DFT results

| Compound | Symmetry | Case | Method | Remark | Result |
|---|---|---|---|---|---|
| Ag | Fm-3m | free-standing 1.32 nm diameter [110] nanowire, 23 atoms per repeat, 300 K, current along the wire | RPBE on rescaled r²SCAN geometries | not checked against measurements | ballistic conductance for a Fermi level shift of -0.2 eV 16.9 G₀; ballistic conductance for a Fermi level shift of -0.1 eV 16.8 G₀; ballistic conductance for a Fermi level shift of +0.1 eV 16.8 G₀; ballistic conductance for a Fermi level shift of +0.2 eV 16.2 G₀ |
| Al | Fm-3m, no. 225 | free-standing [100] nanowire (d = 0.45 nm), 4 atoms per repeat, 300 K, current along the wire | PBEsol on rescaled r²SCAN geometries | not checked against measurements; run without spin, though it may be magnetic | ballistic Landauer conductance 3.98 G₀; area-normalized ballistic conductance 1.91 ×10¹⁵ S/m²; ballistic conductance per area normalized to the bulk value 1.24; conductivity relative to bulk at the same constant relaxation time 0.880 |
| W | Im-3m | free-standing 0.61 nm diameter [111] nanowire, 5 atoms per repeat, 300 K, current along the wire | PBEsol on rescaled r²SCAN geometries | not checked against measurements | ballistic Landauer conductance 6.12 G₀; area-normalized ballistic conductance 1.65 ×10¹⁵ S/m²; ballistic conductance per area normalized to the bulk value 1.73; conductivity relative to bulk at the same constant relaxation time 1.04 |
| TiN | Fm-3m, no. 225 | free-standing [110] nanowire (d = 0.49 nm), 6 atoms per repeat, as Ti3N3, 300 K, current along the wire | RPBE on rescaled r²SCAN geometries | not checked against measurements; very sensitive to the Fermi level | ballistic Landauer conductance 1.20 G₀; area-normalized ballistic conductance 0.478 ×10¹⁵ S/m²; ballistic conductance per area normalized to the bulk value 0.389; conductivity relative to bulk at the same constant relaxation time 0.179; relative contribution of the majority spin channel to the total ballistic conductance 49 % |
| Os | P63/mmc, no. 194 | free-standing [2-1-10] nanowire (d = 1.23 nm), 23 atoms per repeat, 300 K, current along the wire | PBEsol + non-self-consistent spin-orbit coupling on rescaled r²SCAN geometries | not checked against measurements; functionals differ widely on its moments; its moments gain little, and may vanish with more k-points | ballistic Landauer conductance 19.5 G₀; area-normalized ballistic conductance 1.29 ×10¹⁵ S/m²; ballistic conductance per area normalized to the bulk value 1.14; conductivity relative to bulk at the same constant relaxation time 0.719 |
| RuAl | Pm-3m | free-standing 0.48 nm diameter [100] nanowire, 4 atoms per repeat, as Al2Ru2, 300 K, current along the wire | RPBE on rescaled r²SCAN geometries | not checked against measurements | ballistic conductance for a Fermi level shift of -0.2 eV 4.89 G₀; ballistic conductance for a Fermi level shift of -0.1 eV 4.10 G₀; ballistic conductance for a Fermi level shift of +0.1 eV 3.16 G₀; ballistic conductance for a Fermi level shift of +0.2 eV 2.96 G₀ |
| TaAs | I41md, no. 109 | free-standing [110] nanowire (d = 1.28 nm), 36 atoms per repeat, as Ta18As18, 300 K, current along the wire | RPBE on rescaled r²SCAN geometries | not checked against measurements; partly reconstructed from the ideal cut; the k-mesh may miscount a channel | ballistic Landauer conductance 4.12 G₀; area-normalized ballistic conductance 0.244 ×10¹⁵ S/m²; ballistic conductance per area normalized to the bulk value 5.60; conductivity relative to bulk at the same constant relaxation time 2.14 |
| AlPt | P213, no. 198 | free-standing [110] nanowire (d = 0.95 nm), 34 atoms per repeat, as Al17Pt17, 300 K, current along the wire | r2SCAN | not checked against measurements; partly reconstructed from the ideal cut; very sensitive to the Fermi level | ballistic Landauer conductance 1.47 G₀; area-normalized ballistic conductance 0.159 ×10¹⁵ S/m²; ballistic conductance per area normalized to the bulk value 0.814; conductivity relative to bulk at the same constant relaxation time 0.661 |
| Ta | Im-3m | free-standing 1.06 nm diameter [100] nanowire, 16 atoms per repeat, 300 K, current along the wire | r2SCAN | not checked against measurements; magnetic here, unlike the bulk, perhaps spuriously; another spin state competes | ballistic Landauer conductance 12.1 G₀; area-normalized ballistic conductance 1.07 ×10¹⁵ S/m²; ballistic conductance per area normalized to the bulk value 0.605; conductivity relative to bulk at the same constant relaxation time 0.549; relative contribution of the majority spin channel to the total ballistic conductance 67 % |
| Nb | Im-3m, no. 229 | free-standing [100] nanowire (d = 1.52 nm), 33 atoms per repeat, 300 K, current along the wire | PBEsol on rescaled r²SCAN geometries | not checked against measurements; functionals differ widely on its moments; its moments gain little, and may vanish with more k-points; the k-mesh may miscount a channel | ballistic Landauer conductance 24.5 G₀; area-normalized ballistic conductance 1.07 ×10¹⁵ S/m²; ballistic conductance per area normalized to the bulk value 0.541; conductivity relative to bulk at the same constant relaxation time 0.325 |
| PtSi | Pnma | free-standing 0.57 nm diameter [010] nanowire, 6 atoms per repeat, as Pt3Si3, 300 K, current along the wire | PBEsol + non-self-consistent spin-orbit coupling on rescaled r²SCAN geometries | not checked against measurements; run without spin, though it may be magnetic | ballistic Landauer conductance 2.75 G₀; area-normalized ballistic conductance 0.858 ×10¹⁵ S/m²; ballistic conductance per area normalized to the bulk value 2.11; conductivity relative to bulk at the same constant relaxation time 1.69 |
| AlMo3 | Pm-3n, no. 223 | free-standing [111] nanowire (d = 0.6 nm), 16 atoms per repeat, as Al4Mo12, 300 K, current along the wire | r2SCAN | not checked against measurements; magnetic here, unlike the bulk, perhaps spuriously; functionals differ widely on its moments; its moments gain little, and may vanish with more k-points | ballistic Landauer conductance 0.953 G₀; area-normalized ballistic conductance 0.261 ×10¹⁵ S/m²; ballistic conductance per area normalized to the bulk value 0.509; conductivity relative to bulk at the same constant relaxation time 0.228; relative contribution of the majority spin channel to the total ballistic conductance 51 % |